With DFT (r2SCAN), we obtain for an interstitial O2 molecule in amorphous InGaZnO4 of low density (5.53 g/cm³) (charge 0, as a triplet O2 molecule, with O bonded to no metal, and O bonded to no metal) (remark: a learned potential made the glass) an O–O bond length of 1.209 Å, a highest harmonic LVM wavenumber of the defect in a rigid host of 1556 1/cm and an avg. Bader charge per atom of that O of -0.04 e. Calculations on the etch step (*N)2SiF2 + COF2(g) → (*N)SiF3 + *N(COF) (COF2 breaking the Si-N back bond; once the site has reacted with 1 HF; the site also has a dative bond to *NH2) on NH2/NH-terminated β-Si3N4(0001) (6.0 NH2/nm², 6.0 NH/nm²) (computational cell spanning 1.50 nm² in the surface plane) with r²SCAN+rVV10 yield a change in surface-normal dipole per cell with products adsorbed vs. the pre-reaction surface (outward positive) of -0.47 e Å. With r²SCAN+rVV10, we obtain for the etch step (*O)2Si(OH)2 + HF(g) + HF(g) → (*O)2SiF(OH) + HF(g) + H2O(g) (HF replacing OH, with a second HF as the proton's relay) on hydroxylated α-quartz SiO2(0001) surface with a geminal silanol density of 9.7 OH/nm² (simulation cell with a 1.44 nm² cross-section parallel to the surface) a Si-F distance of the newly formed bond in the product of 1.59 Å. With r²SCAN+rVV10, we obtain for AlCl3 adsorbate on a hydroxylated monoclinic ZrO2(001) surface with a bridging OH coverage of 7.5 per nm² (adsorbed without dissociation, 0.93/nm²) (remark: not checked against measurements; counts from the monomer, though the vapour can be largely dimers) an adsorption energy (negative if bound) of -2.84 eV. Calculations on the reaction Hf(acac)4* → Hf vacancy + Hf(acac)4(g) at a top Hf atom (originally bonded to 5 F and 1 O) on amorphous HfO2 with 6.7×10¹⁴ F atoms/cm² (simulation cell with a 1.19 nm² cross-section parallel to the surface) with r²SCAN+rVV10 (remark: not checked against measurements; a state may be metastable; crowded by its periodic images; one patch of a glass that a learned potential made; the surface is metastable, as it has a lower form) yield an E_des of the etch product of 4.64 eV. Calculations on H2O adsorbed on a free monolayer of h-BN (coverage 0.74 per nm², intact) with RPBE-D3//r²SCAN+rVV10 (remark: not checked against measurements) yield an adsorption energy (negative if bound) of -0.14 eV. Calculations on electron-impact polar dissociation of Sn(CF3) gas to CF3⁻ + Sn⁺ with PBE0-D3(BJ)//ωB97X-D3(BJ) (remark: not checked against measurements) yield a thermochemical threshold Eth(0 K) of 7.85 eV. Calculations on elemental ruthenium (space group Fm-3m, No. 225) (under [100] uniaxial tensile stress) with DFT (r2SCAN) (remark: not checked against measurements; in r2SCAN an instability sets in before the peak) yield an engineering tensile strain at peak stress of 22.5 %. Calculations on substitutional C at the Ni site 5.0 Å below the Ni/Si-terminated NiSi(010) surface (shortest axis b, longest axis c, carbon relaxes out of the lattice site) with RPBE on rescaled rev-vdW-DF2 geometries (remark: the same calculation in rev-vdW-DF2 missed its lab check on pure metals) yield a substitutional defect formation energy E_f (μ_C from gas-phase CH4 minus 2 H2, μ_Ni from the ferromagnetic elemental solid) of 4.79 eV. With optB88-vdW//rev-vdW-DF2, we obtain for the reaction SiCl2I* → SiClI* + Cl* on Si-terminated TaSi2(10-12) (remark: the same calculation in rev-vdW-DF2 missed its lab check) an intrinsic activation energy of the surface step, from the adsorbed reactant of 0.26 eV. With r²SCAN+rVV10, we obtain for the tetragonal polymorph of Hf0.5Zr0.5O2 (P42/nmc) with 9.38% of its cation sites taken by Ga and 9.38% by V (relaxed lattice parameters and positions (zero stress), one Hf13Zr13Ga3V3O64 SQS, no configurational averaging) (remark: not checked against measurements; the tetragonal cell is distorted, and is tetragonal only on average) a smallest of the three pseudocubic lattice parameters of 5.021 Å, an intermediate pseudocubic lattice constant of 5.042 Å and a longest pseudocubic lattice parameter of 5.261 Å. With LAK on r²SCAN geometries, we obtain for an O atom (bonded to 2 In and 2 Zn; 3.71 Å from the defect) at an O vacancy holding two H (charge +2; as one H on metal and a hydroxyl; the missing O was bonded to 1 In and 3 Zn; nearest metals Zn at 2.0 Å, Zn at 2.0 Å, In at 2.1 Å, Zn at 2.4 Å and Zn at 3.6 Å) in amorphous indium gallium zinc oxide with an atomic ratio of In:Ga:Zn = 1:1:2 (remark: such values missed their lab check; a learned potential made the glass) a C_Q(¹⁷O) of -3.11 MHz. Calculations on the reaction CH3N* → CH3* + N* on Mo(111) with RPBE//rev-vdW-DF2 yield an intrinsic activation energy of the surface step, from the adsorbed reactant of 1.00 eV. Calculations on the reaction CH2CH* → CH2* + CH* on Al-terminated RuAl(100) with RPBE//rev-vdW-DF2 (remark: not checked against measurements) yield a ΔEr (each adsorbed species calculated separately) of 0.85 eV. Calculations on the reaction MoO2Br2 → MoO2Br* + Br* at a full inhibitor layer of acetylacetone (enol) (bound by Hacac → C5H7O2* + ½ H2; 3.4 per nm²), less one molecule per cell, on pristine TiN(100) (1.78 nm² supercell, gas pressure 10 Pa) with transition-state theory on optB88-vdW//r²SCAN+rVV10 (remark: not checked against measurements; from a constrained structure, not a true saddle; the adsorbed precursor is ionized, so this holds only at about one per cell; the top may be a constrained point on the way into the layer; with estimated vibrations) yield an Arrhenius parameter Ea for the rate constant from the adsorbed state at 400 °C of 0.25 eV and a log10 of the first-order rate constant for reaction of the adsorbed species, in s⁻¹, at 400 °C of 10.7. Calculations on gaseous Co(OSi(NH2)3)Cp with ωB97M-V//ωB97X-D3(BJ) (remark: a ground state's spin is unsure) yield an energy of the doublet relative to the quartet of 15.6 kJ/mol. With scalar-relativistic r²SCAN, we obtain for an isolated pair of neutral Mo and La atoms (lowest electronic state found, head-on collision, by centre-of-mass energy) (remark: not checked against measurements) a r_min at 300 eV of 0.966 Å, a r_min at 1000 eV of 0.711 Å and a r_min at 3000 eV of 0.513 Å. Calculations on a freestanding Ga2O3 membrane with (100) faces and 3 cation layers, taken from the β polymorph (C2/m) (hkl relative to a 12.2 Å × 3.0 Å × 5.8 Å cell, unpassivated) with r²SCAN+rVV10 (remark: not checked against measurements) yield a mean cation–O bond length for 3-coordinate O on the lower-vacuum-level side of 1.95 Å and an avg. O Bader charge (bound to 3 cations, lower-E_vac face) of -1.27 e. Calculations on an In atom (bonded to 6 O; 3.47 Å from the defect) at an O vacancy (charge +2; the missing O was bonded to 3 In; nearest metals In at 2.3 Å, In at 2.4 Å, In at 2.7 Å, Ga at 3.0 Å and Zn at 3.1 Å) in amorphous indium gallium zinc oxide with an atomic ratio of In:Ga:Zn = 4:2:3 with DFT (r2SCAN) (remark: not checked against measurements; a learned potential made the glass; includes a lasting rearrangement of the glass; without the cell's charged background, about 0.2 eV higher per unit of positive charge; with the core hole its sign may differ) yield an initial-state In 1s core-level binding energy shift relative to the In average in the defect-free film of -0.17 eV and an initial-state chemical shift of the In 1s XPS binding energy from the same atom's defect-free value of -0.01 eV. With PBEsol ΔSCF on r²SCAN+rVV10 geometries, we obtain for a surface Ir atom (bonded to O and 9 Ir, and to C of the adsorbate; 1.0 Å below the adsorbate-free surface's top heavy atom) beside reacted CoCp(CO)2 (split into C6H5CoO (on Ir) and CO (on Ir)) on 0.25 ML O(fcc)/Ir(111)-(2×2) (adsorbed at an areal density of 0.98/nm²) (remark: its lab check passed, but had no case like this; other products may be lower) an EB(Ir 4f7/2) (EF = 0, calibrated to one experimental line) of 60.93 eV and an Ir 4f7/2 CLS relative to the substrate component of 0.13 eV. Calculations on gaseous SiMe2(NC4H8) (name: dimethyl(pyrrolidino)silicon) with binary-encounter-Bethe (BEB) theory on Hartree-Fock orbitals with an ωB97M-V threshold (remark: not checked against measurements) yield a σ_max (total electron-impact ionization) of 21.3 Å² and an energy of the electron-impact ionisation cross-section maximum of 72 eV. With DFT (r2SCAN), we obtain for magnesium and niobium co-doped GaN, hexagonal BN-like polymorph with planarity enforced, 4.17% and 2.08% of cation sites respectively (relaxed lattice parameters and positions (zero stress), one Ga45Mg2NbN48 SQS, no configurational averaging) (remark: not checked against measurements) a unit-cell parameter a of 3.317 Å and a c-axis length of 4.730 Å. With DFT (r2SCAN), we obtain for an a-Al2O3 overlayer on an a-Si3N4 underlayer (at interface 2) (remark: one small model of the interface; the same calculation in HSE06 missed its lab check) an EV(a-Si3N4) − EV(a-Al2O3) of 1.92 eV and a conduction band offset, EC(a-Al2O3) − EC(a-Si3N4) of -1.10 eV. Calculations on Al(C2H5)Cl2(ads) on IrAl(110) with Al/Ir termination with detailed balance with unit sticking on optB88-vdW//rev-vdW-DF2 (remark: the same calculation in rev-vdW-DF2 missed its lab check on binding energies) yield a log10 k_des (s⁻¹) at 200 °C of -3.3, a log10 k_des (s⁻¹) at 300 °C of 0.3 and a log10 k_des (s⁻¹) at 400 °C of 2.9.